DFT results

[PBE0-D3(BJ)] the gas-phase reaction Ge(OtBu)2 → Ge(OtBu) + OtBu: Ge-O bond length to the leaving ligand in the reactant = 1.800 angstrom, total Wiberg-Mayer bond order to the dissociating ligand = 0.88, compliance-based force constant of the bond that breaks = 309 N/m, net charge on the dissociating ligand in the undissociated reactant from Bader analysis = -0.64 e, electronic dissociation energy to unrelaxed fragments = 386 kJ mol⁻¹
[PBE0-D3(BJ)] the gas-phase reaction Ge(dmamp)2 → Ge(dmamp) + dmamp, dmamp: 1-dimethylamino-2-methyl-2-propoxo: Ge-O bond length to the leaving ligand in the reactant = 1.872 angstrom, Ge-N bond length to the leaving ligand in the reactant = 2.536 angstrom, total Wiberg-Mayer bond order to the dissociating ligand = 0.93, compliance-based force constant of the bond that breaks = 214 N/m, net charge on the dissociating ligand in the undissociated reactant from Bader analysis = -0.64 e, electronic dissociation energy to unrelaxed fragments = 419 kJ mol⁻¹
[PBE0-D3(BJ)] gas-phase reaction Ge(NMe2)3(OiPr) → Ge(NMe2)3 + OiPr: Ge-O bond length to the leaving ligand in the reactant = 1.774 angstrom, total Wiberg-Mayer bond order to the dissociating ligand = 0.75, compliance-based force constant of the bond that breaks = 364 N/m, net charge on the dissociating ligand in the undissociated reactant from Bader analysis = -0.65 e, electronic dissociation energy to unrelaxed fragments = 401 kJ mol⁻¹
[PBE0-D3(BJ)] the gas-phase reaction GeH2(OH2) → GeH2 + H2O: Ge-O bond length to the leaving ligand in the reactant = 2.242 angstrom, total Wiberg-Mayer bond order to the dissociating ligand = 0.33, compliance-based force constant of the bond that breaks = 51 N/m, net charge on the dissociating ligand in the undissociated reactant from Bader analysis = 0.06 e, electronic dissociation energy to unrelaxed fragments = 64 kJ mol⁻¹